Simulation summary

| compound | space group | theory | calculated least direct gap by G0W0 with spin-orbit coupling [eV] | calculated excess of the least direct gap over the band gap by G0W0 with spin-orbit coupling [eV] |
|---|---|---|---|---|
| Ba2NiH6 | C2/m | G₀W₀@r²SCAN (with r²SCAN's spin-orbit coupling added) | 3.03 | 0.06 |
| Rb2BiH | Cmcm | G₀W₀@r²SCAN (with r²SCAN's spin-orbit coupling added) | 1.75 | 0.05 |